Calculated properties

With r2SCAN, we obtain for orthorhombic sodium lithium chloride NaLi3Cl4 (Imm2, no. 44) an average distance d_avg from Na to the 5 nearest atoms of 2.645 angstrom.
With HSE06, we obtain for orthorhombic rubidium sodium lithium iodide Rb3NaLiI5 (Imm2, no. 44) an average distance d_avg from Na to the 5 nearest atoms of 3.097 angstrom.